Computed values

[PBEsol] Bi4S5Se [C2/m] (remark: doubtful): electron effective mass = 0.18 electron masses
[r2SCAN+D3(BJ)] Mo3S9SeW2 [Cm, #8], 2D slab, 2-layer: electron effective mass = 0.41 electron masses
[PBEsol] Al4SnSiTe2 [I-4] (remark: doubtful): electron effective mass = 0.34 electron masses
[TPSS] LaScO3 [P-6m2]: electron effective mass = 0.53 electron masses
[HSE06+D3(BJ)] Pd2GeO6 [C2/m], sheet, 3 layers: electron effective mass = 0.96 electron masses
[LDA] Sn2O3 [R-3] (remark: doubtful): electron effective mass = 1.00 electron masses
[PBEsol+D3(BJ)] AsBeHSr [P3m1, #156]: electron effective mass = 0.64 electron masses
[AM05] GeO8Sn2Zn2 [C2/m, #12]: electron effective mass = 0.27 electron masses